O(2×2)/Ru(0001) surface with hcp-site O at 1/4 ML coverage, surface Ru atom (bonded to 9 Ru, and to Cl of the adsorbate; 1.2 Å below the adsorbate-free surface's top heavy atom) beside intact adsorbed GeCl4, coverage 0.99 per nm² / r²SCAN on r²SCAN+rVV10 geometries (remark: at best metastable, as a reacted form is lower) / ground-state Bader charge of Ru 0.06 e / Ru Bader charge (core-hole state, incl. hole charge) -0.23 e